Computed values

Within r2SCAN+rVV10, a-TiSiOx (Ti:Si = 91:9) (remark: a learned potential made the glass) is found to have a Cahill-Pohl lower limit to the thermal conductivity at room temperature of 1.2 W/m-K, a high-temperature minimum thermal conductivity (Cahill model) of 1.5 W/m-K, a speed of sound (longitudinal) of 6.61 km s⁻¹ and a shear wave speed of 3.60 km s⁻¹.

Within r2SCAN+rVV10, a-Al0.61Ti0.29La0.1O1.65 (remark: a learned potential made the glass) is found to have a Cahill-Pohl lower limit to the thermal conductivity at room temperature of 1.3 W/m-K, a high-temperature minimum thermal conductivity (Cahill model) of 1.5 W/m-K, a speed of sound (longitudinal) of 6.75 km s⁻¹ and a shear wave speed of 3.63 km s⁻¹.

amorphous silicon aluminum oxynitride (Si0.54Al0.46O0.867N0.602) was studied in r2SCAN+rVV10 (remark: a learned potential made the glass), where its Cahill-Pohl lower limit to the thermal conductivity at room temperature equals 1.4 W/m-K, its high-temperature minimum thermal conductivity (Cahill model) equals 2.0 W/m-K, its speed of sound (longitudinal) equals 8.45 km s⁻¹ and its shear wave speed equals 4.82 km s⁻¹.

a-Se0.56Sb0.27Ge0.17 was studied in r2SCAN+rVV10 (remark: a learned potential made the glass; its conductivities tend to be high), where its Cahill-Pohl lower limit to the thermal conductivity at room temperature equals 0.28 W/m-K, its high-temperature minimum thermal conductivity (Cahill model) equals 0.29 W/m-K, its speed of sound (longitudinal) equals 2.37 km s⁻¹ and its shear wave speed equals 1.30 km s⁻¹.

Within r2SCAN+rVV10, amorphous La92Hf8 oxide (remark: a learned potential made the glass) is found to have a Cahill-Pohl lower limit to the thermal conductivity at room temperature of 0.68 W/m-K, a high-temperature minimum thermal conductivity (Cahill model) of 0.73 W/m-K, a speed of sound (longitudinal) of 4.37 km s⁻¹ and a shear wave speed of 2.14 km s⁻¹.

amorphous Zr47Al31Hf11Y11 oxynitride with 12% N was studied in r2SCAN+rVV10 (remark: a learned potential made the glass), where its Cahill-Pohl lower limit to the thermal conductivity at room temperature equals 1.1 W/m-K, its high-temperature minimum thermal conductivity (Cahill model) equals 1.3 W/m-K, its speed of sound (longitudinal) equals 5.95 km s⁻¹ and its shear wave speed equals 3.08 km s⁻¹.

Within r2SCAN+rVV10, amorphous Ge21Se68Te11 (remark: a learned potential made the glass; its conductivities tend to be high) is found to have a Cahill-Pohl lower limit to the thermal conductivity at room temperature of 0.24 W/m-K, a high-temperature minimum thermal conductivity (Cahill model) of 0.25 W/m-K, a speed of sound (longitudinal) of 2.13 km s⁻¹ and a shear wave speed of 1.13 km s⁻¹.

Within r2SCAN+rVV10, a-Se0.39Ge0.35Si0.26 (remark: a learned potential made the glass; its conductivities tend to be high) is found to have a Cahill-Pohl lower limit to the thermal conductivity at room temperature of 0.47 W/m-K, a high-temperature minimum thermal conductivity (Cahill model) of 0.49 W/m-K, a speed of sound (longitudinal) of 3.54 km s⁻¹ and a shear wave speed of 2.03 km s⁻¹.

a-In0.35Mg0.29Sn0.23Hf0.13O1.54 was studied in r2SCAN+rVV10 (remark: a learned potential made the glass), where its Cahill-Pohl lower limit to the thermal conductivity at room temperature equals 0.98 W/m-K, its high-temperature minimum thermal conductivity (Cahill model) equals 1.1 W/m-K, its speed of sound (longitudinal) equals 5.24 km s⁻¹ and its shear wave speed equals 2.73 km s⁻¹.

Within r2SCAN+rVV10, a-Te0.79Ge0.11Sb0.1 (remark: a learned potential made the glass; its conductivities tend to be high) is found to have a Cahill-Pohl lower limit to the thermal conductivity at room temperature of 0.23 W/m-K, a high-temperature minimum thermal conductivity (Cahill model) of 0.23 W/m-K, a speed of sound (longitudinal) of 2.19 km s⁻¹ and a shear wave speed of 1.17 km s⁻¹.

a-Se0.57As0.43 was studied in r2SCAN+rVV10 (remark: a learned potential made the glass; its conductivities tend to be high), where its Cahill-Pohl lower limit to the thermal conductivity at room temperature equals 0.26 W/m-K, its high-temperature minimum thermal conductivity (Cahill model) equals 0.27 W/m-K, its speed of sound (longitudinal) equals 2.21 km s⁻¹ and its shear wave speed equals 1.15 km s⁻¹.

Within r2SCAN+rVV10, amorphous Zr67Y26Si7 oxynitride with 36% N (remark: a learned potential made the glass) is found to have a Cahill-Pohl lower limit to the thermal conductivity at room temperature of 1.0 W/m-K, a high-temperature minimum thermal conductivity (Cahill model) of 1.2 W/m-K, a speed of sound (longitudinal) of 5.74 km s⁻¹ and a shear wave speed of 3.00 km s⁻¹.

a-Ti0.56Ta0.37Lu0.07O2.15 was studied in r2SCAN+rVV10 (remark: a learned potential made the glass), where its Cahill-Pohl lower limit to the thermal conductivity at room temperature equals 0.91 W/m-K, its high-temperature minimum thermal conductivity (Cahill model) equals 1.0 W/m-K, its speed of sound (longitudinal) equals 4.68 km s⁻¹ and its shear wave speed equals 2.51 km s⁻¹.

Within r2SCAN+rVV10, a-Ga0.5In0.31W0.19O1.78 (remark: a learned potential made the glass) is found to have a Cahill-Pohl lower limit to the thermal conductivity at room temperature of 0.83 W/m-K, a high-temperature minimum thermal conductivity (Cahill model) of 0.91 W/m-K, a speed of sound (longitudinal) of 4.57 km s⁻¹ and a shear wave speed of 2.29 km s⁻¹.

a-Al0.82Zr0.13Ta0.05O1.62 was studied in r2SCAN+rVV10 (remark: a learned potential made the glass), where its Cahill-Pohl lower limit to the thermal conductivity at room temperature equals 1.3 W/m-K, its high-temperature minimum thermal conductivity (Cahill model) equals 1.7 W/m-K, its speed of sound (longitudinal) equals 7.34 km s⁻¹ and its shear wave speed equals 3.95 km s⁻¹.

a-Al0.62La0.38Ox was studied in r2SCAN+rVV10 (remark: a learned potential made the glass), where its Cahill-Pohl lower limit to the thermal conductivity at room temperature equals 0.97 W/m-K, its high-temperature minimum thermal conductivity (Cahill model) equals 1.1 W/m-K, its speed of sound (longitudinal) equals 5.49 km s⁻¹ and its shear wave speed equals 2.91 km s⁻¹.